Computed values

| Compound | System | Theory | Remark | Length of the shortest iridium–iridium bond [Å] | Largest bonded Ir–Ir distance [Å] | Ir–Mo(ads) bond length [Å] |
|---|---|---|---|---|---|---|
| adsorbate-free Ir (111) facet | surface Ir atom (bonded to 9 Ir, and to Mo of the adsorbate; 0.1 Å above the adsorbate-free surface's top heavy atom) beside reacted MoOCl4 (split into Cl3MoO (on Ir) and Cl (on Ir)), at a coverage of 0.98/nm² | r²SCAN+rVV10 | other products may be lower | 2.62 | 2.86 | 2.39 |